formula & space group & functional & volume [Å³/atom] \\
\hline
Nb$_{8}$O$_{13}$(OH) & P2/m & r²SCAN & 12.3 \\